{"formula": "amorphous Ga-Zn oxide (Ga:Zn = 5:1)", "case": "O atom (bonded to 3 Ga at 1.85 to 1.90 Å) (the higher in coupling of 2 such), defect-free, quenched sample 3", "xc": "r2SCAN", "remark": "such values missed their lab check; a learned potential made the glass", "NQCC C_Q for ¹⁷O [MHz]": 6.24, "electric-field-gradient (EFG) asymmetry η": 0.10}